DFT results

rutile GeO$_{2}$ (P4$_{2}$/mnm), As$_{\mathrm{i}}$, μ$_{i}$ = μ$_{i}$(pure element) for every species | rev-vdW-DF2 with HSE06 band edges (remark: a lower state may be missing; the guest may have taken a host atom's site; an unsure finite-size correction; not checked against measurements) | formation energy with the Fermi level at midgap 4.93 eV | most stable charge state with the Fermi level at midgap 5 e
rutile SnO2 (P42/mnm), Er on Sn's site, with the pure elements as reservoirs | rev-vdW-DF2 with HSE06 band edges (remark: the guest's 4f shell is frozen; not checked against measurements) | formation energy with the Fermi level at midgap -2.39 eV | most stable charge state with the Fermi level at midgap -1 e
cubic diamond (C), Bi$_{\mathrm{C}}$, μ$_{i}$ = μ$_{i}$(pure element) for every species | HSE06 (remark: not converged with the cell's size; not checked against measurements) | formation energy with the Fermi level at midgap 18.48 eV | most stable charge state with the Fermi level at midgap 1 e | formation energy in the +1 charge state with the Fermi level at the valence band maximum 15.84 eV | formation energy in the 0 charge state with the Fermi level at the valence band maximum 20.41 eV | formation energy in the -1 charge state with the Fermi level at the valence band maximum 25.70 eV
yttrium aluminum garnet (Y$_{3}$Al$_{5}$O$_{12}$), Mo$_{\mathrm{Y}}$, μ$_{i}$ = μ$_{i}$(pure element) for every species | rev-vdW-DF2 with HSE06 band edges (remark: not checked against measurements) | formation energy with the Fermi level at midgap 6.43 eV | most stable charge state with the Fermi level at midgap 1 e